{"formula": "TaNbC2", "sg": "P-1", "xc": "HSEsol", "near-Fermi-level density of states (DOS, window half-width ≈ 0.4 eV) [states/eV per atom]": 0.285}